Simulation summary

hybrid DFT (HSE06) run on AlCo₂Si₂ in P-3m1 finished: N(E) within ~0.2 eV of E_F = 0.220 states/eV per atom
WC run on NbNi in P4/mmm, (101) surface, 13.2 Å thick layer finished: N(E) within ~0.2 eV of E_F = 1.097 states/eV per atom
r²SCAN+SOC run on Ca₂RuZn₆ in P-3m1, (0001) surface, 5.8 Å thick layer finished: N(E) within ~0.2 eV of E_F = 0.550 states/eV per atom
r²SCAN+SOC run on Au₄Cu₅Zn in C2/m, (110) surface, 11.2 Å thick layer finished: N(E) within ~0.2 eV of E_F = 0.314 states/eV per atom
DFT-PBEsol run on Mg3La4Y in P4/mmm, (110) surface, 13.6 Å film finished: N(E) within ~0.2 eV of E_F = 1.347 states/eV per atom
DFT (r2SCAN) run on CuGd, slab cut parallel to the (110) plane, ca. 12 Å thick, outermost copper exchanged for silver finished: N(E) within ~0.2 eV of E_F = 1.001 states/eV per atom, spin polarisation near the Fermi level = 18.23 %, maximum atom-resolved spin moment = 7.330 μ_B
hybrid DFT (HSE06) run on RhSn₄ in I4₁/acd, (001) surface, 5.8 Å thick layer finished: N(E) within ~0.2 eV of E_F = 0.446 states/eV per atom
HSE12s run on Co₂Fe₂Ni in R3m, (11-20) surface, 3.7 Å thick layer finished: N(E) within ~0.2 eV of E_F = 0.148 states/eV per atom, spin polarisation near the Fermi level = 96.06 %, maximum atom-resolved spin moment = 3.436 μ_B
r²SCAN+SOC run on AlAu in Pnma, (010) surface, 3.5 Å thick layer (remark: doubtful) finished: N(E) within ~0.2 eV of E_F = 0.381 states/eV per atom
vdW-DF3-opt2 run on chromium metal in Pm-3n, (001) surface, 10.7 Å thick layer finished: N(E) within ~0.2 eV of E_F = 1.145 states/eV per atom
DFT (LDA) run on Y5PtZn4 in P4/mmm finished: N(E) within ~0.2 eV of E_F = 0.873 states/eV per atom
DFT (r2SCAN) run on Ta2NbGe2 in P4/mbm, (100) surface, 3.4 Å film finished: N(E) within ~0.2 eV of E_F = 0.941 states/eV per atom
optB88-vdW run on VRhAs, (100) film, about 12 Å thick finished: N(E) within ~0.2 eV of E_F = 0.677 states/eV per atom, spin polarisation near the Fermi level = 12.84 %, maximum atom-resolved spin moment = 1.006 μ_B
HSEsol run on AlCr in P4/nmm, (001) surface, 11.6 Å thick layer finished: N(E) within ~0.2 eV of E_F = 0.133 states/eV per atom
DFT-PBEsol run on Mn4AlSnC2 in P-6m2 (remark: not the ground state) finished: N(E) within ~0.2 eV of E_F = 0.674 states/eV per atom, spin polarisation near the Fermi level = -24.23 %, G_Hill = 88.24 GPa, isotropic Young's modulus in the Voigt–Reuss–Hill (VRH) scheme = 225.0 GPa, C11 = 291.8 GPa, C12 = 114.4 GPa
hybrid DFT (HSE06) run on Fe₃PdPt₂ in P4/mmm finished: N(E) within ~0.2 eV of E_F = 0.404 states/eV per atom, spin polarisation near the Fermi level = -49.24 %, maximum atom-resolved spin moment = 3.439 μ_B
DFT (r2SCAN) run on BaPb3 in R-3m, (0001) surface, 5.7 Å film finished: N(E) within ~0.2 eV of E_F = 0.479 states/eV per atom
HISS run on MoPt4 in I4/m, (100) surface, 6.2 Å film finished: N(E) within ~0.2 eV of E_F = 0.646 states/eV per atom
r²SCAN+rVV10 run on STeY₂ in R3m, (11-20) surface, 4.0 Å thick layer finished: N(E) within ~0.2 eV of E_F = 0.813 states/eV per atom
hybrid DFT (HSE06) run on Ag₂Cu₂In in R-3m finished: N(E) within ~0.2 eV of E_F = 0.269 states/eV per atom
DFT-PBEsol run on Hf₂PdSi₂ in C2/m, (010) surface, 7.8 Å thick layer finished: N(E) within ~0.2 eV of E_F = 0.677 states/eV per atom
HSE12s run on WCr in P4/nmm finished: N(E) within ~0.2 eV of E_F = 0.223 states/eV per atom, average Fermi velocity = 4.232 10⁵ m/s
DFT-PBEsol run on Sn₄Sr₃Zn₂, slab cut parallel to the (110) plane, ca. 9 Å thick, in the ordered crystal's own setting, outermost Sn sites occupied by Ge finished: N(E) within ~0.2 eV of E_F = 0.426 states/eV per atom
DFT (r2SCAN) run on Mo2RhNi in I4/mmm, (100) surface, 7.5 Å film finished: N(E) within ~0.2 eV of E_F = 0.869 states/eV per atom
hybrid DFT (HSE06) run on C₆Hf₅Ta, slab cut parallel to the (010) plane, slab thickness ca. 15 Å, Miller indices {110} referred to the underlying cubic lattice finished: N(E) within ~0.2 eV of E_F = 0.191 states/eV per atom
DFT-PBEsol run on Cu₃Pd₂Y₂ in C2/m finished: N(E) within ~0.2 eV of E_F = 0.485 states/eV per atom
DFT-PBEsol run on IrAuSn4, (101) film, about 11 Å thick ({111} on the underlying cubic axes), with Pb for the outermost Sn finished: N(E) within ~0.2 eV of E_F = 0.412 states/eV per atom
HSE12s run on NbPdSi in P-62m, (10-10) surface, 3.7 Å thick layer finished: N(E) within ~0.2 eV of E_F = 0.460 states/eV per atom
DFT-PBEsol run on AgInLaSr in F-43m, (110) surface, 5.5 Å thick layer finished: N(E) within ~0.2 eV of E_F = 0.897 states/eV per atom
r²SCAN+D3(BJ)-ATM run on Cu₂Mg₄Zn in R-3m finished: N(E) within ~0.2 eV of E_F = 0.277 states/eV per atom
DFT (r2SCAN) run on Ag₂Ga₂Zn₃ in C2/m finished: N(E) within ~0.2 eV of E_F = 0.276 states/eV per atom
vdW-DF3-opt1 run on CaGa₂GePd in I4mm, (100) surface, 8.2 Å thick layer finished: N(E) within ~0.2 eV of E_F = 0.315 states/eV per atom